When Hf-site Zn near the a-HfO2/a-InGaZn4O7 interface (site in the amorphous HfO2 film, 1.0 Å off interface 1, CN = 5 (O)) is calculated with HSE06 (remark: one site in one model; this method missed its lab check), the Fermi contact coupling of 17O at the atom carrying the most spin, charge state -1 is -56.7 MHz. When oxygen interstitial close to the amorphous Al2O3/amorphous InGa3Zn2O8 interface (2.9 Å from interface 2 in a-Al2O3, bonded to 4 Al for q = +2 and to 3 Al for q = -2) is calculated with HSE06 (remark: one site in one model; this method missed its lab check), the Fermi contact coupling of 17O at the atom carrying the most spin, charge state -1 is -58.4 MHz. We ran HSE06 on O-deficient site (V_O) with 2 F added, close to the a-SiO2/a-InGaZnO4 interface (in the amorphous SiO2, 5.6 Å away from interface 1) (remark: one site in one model; this method missed its lab check) and found that its Fermi contact coupling of 17O at the atom carrying the most spin, charge state +1 is -42.9 MHz. We ran HSE06+D3(BJ) on an O-Hf3 dangling bond near the amorphous-HfO2/monolayer-MoS2 heterointerface (in the amorphous HfO2, 2.0 Å away from interface 1) (remark: one site in one model; the carrier is trapped on other atoms nearby; this method missed its lab check) and found that its Fermi contact coupling of 17O at the atom carrying the most spin, charge state 0 is -49.0 MHz. We ran HSE06 on V_In with added H near the a-Al2O3/a-In3GaZn2O8 interface (in the amorphous In3GaZn2O8, 2.3 Å away from interface 1) (remark: one site in one model; this method missed its lab check) and found that its Fermi contact coupling of 17O at the atom carrying the most spin, charge state -1 is -86.7 MHz. When V_In with added H near the a-HfO2/a-In3GaZn2O8 interface (in the amorphous In3GaZn2O8, 3.2 Å away from interface 1) is calculated with HSE06 (remark: one site in one model; this method missed its lab check), the Fermi contact coupling of 17O at the atom carrying the most spin, charge state +1 is -49.9 MHz. When an O vacancy with 2 La substituting for 2 neighboring Hf near the a-HfO2/a-In2O3 interface (in the amorphous HfO2, 1.0 Å away from interface 1) is calculated with HSE06 (remark: one site in one model; this method missed its lab check), the Fermi contact coupling of 17O at the atom carrying the most spin, charge state +1 is -71.5 MHz. We ran HSE06 on oxygen interstitial close to the amorphous HfO2/amorphous InGaZnO4 interface (d = 1.4 Å from interface 1 into a-InGaZnO4, bonding: 1 O (q = +2), 1 Ga + 3 Zn (q = -2)) (remark: one site in one model; the defect moves or rebonds away from this site; this method missed its lab check) and found that its Fermi contact coupling of 17O at the atom carrying the most spin, charge state -1 is -59.5 MHz. When interstitial H near the interface of amorphous Hf0.5Zr0.5O2 on amorphous SiO2 (4.5 Å into the amorphous Hf0.5Zr0.5O2 from interface 1, bonded to 1 O at charge +2, bonded to 1 Hf + 1 Zr at charge -2) is calculated with HSE06 (remark: one site in one model; this method missed its lab check), the Fermi contact coupling of 17O at the atom carrying the most spin, charge state +2 is -46.7 MHz. We ran HSE06 on a missing gallium atom with 2 added H near the interface of amorphous HfO2 on amorphous InGa3Zn2O8 (in the amorphous InGa3Zn2O8, 3.0 Å away from interface 1) (remark: one site in one model; the passivant doesn't stay bonded at the defect; this method missed its lab check) and found that its Fermi contact coupling of 17O at the atom carrying the most spin, charge state +2 is -49.3 MHz. When a Si dangling bond (backed by one Ge, one O and one Si) with added O near the interface of HfO2/SiO2 on Si0.75Ge0.25(001) strained to Si (0.6 Å into the Si0.75Ge0.25 from interface 1, its upper (001) face against SiO2) is calculated with HSE06 (remark: one site in one model; this method missed its lab check), the Fermi contact coupling of 17O at the atom carrying the most spin, charge state 0 is -10.6 MHz. When the Si-O• defect near the SiO2/Si(001) interface in interface model 4 (in the amorphous SiO2, 7.4 Å away from interface 1) is calculated with HSE06 (remark: one site in one model; this method missed its lab check), the Fermi contact coupling of 17O at the atom carrying the most spin, charge state 0 is -34.8 MHz. When a near-interface O dangling bond bonded to two Al for a-Al2O3 on 1L-MoS2 (in the amorphous Al2O3, 1.7 Å away from interface 1) is calculated with HSE06+D3(BJ) (remark: one site in one model; this method missed its lab check), the Fermi contact coupling of 17O at the atom carrying the most spin, charge state 0 is -47.3 MHz. When a Ga dangling bond (backed by three N) with added O near the interface of SiO2 on the polar faces of GaN (0.6 Å into the GaN from interface 1, the Ga face, (0001), of GaN against SiO2) is calculated with HSE06 (remark: one site in one model; the passivant also bonds to other atoms; this method missed its lab check), the Fermi contact coupling of 17O at the atom carrying the most spin, charge state 0 is -28.4 MHz. We ran HSE06 on oxygen interstitial close to the amorphous Al2O3/amorphous InGaZnO4 interface (d = 2.3 Å from interface 1 into a-InGaZnO4, bonding: 2 O (q = +2), 2 Ga + 1 Zn (q = -2)) (remark: one site in one model; the defect moves or rebonds away from this site; this method missed its lab check) and found that its Fermi contact coupling of 17O at the atom carrying the most spin, charge state -1 is -99.0 MHz.